r2SCAN meta-GGA run on MgPd2Zn2Ga2 (space group R-3m) finished: number of electrons in occupied 4p states per Ga atom = 2.8, centre of gravity of the occupied Ga 4p states with respect to the Fermi energy = -3.30 eV
r2SCAN+rVV10 run on C₁₈H₁₁ClN₃O₄Re (space group P-1) finished: calculated lowest direct bandgap = 2.33 eV, calculated fundamental gap including spin–orbit effects = 2.19 eV
r2SCAN meta-GGA run on ScRu3Ga2 (space group P-3m1), 99Ru Mössbauer spectrum finished: average isomer shift relative to Ru metal = -0.48 mm/s
r2SCAN meta-GGA run on BaZn₂V₂O₈ (space group R-3) finished: VB1–VB2 splitting = 0.45 eV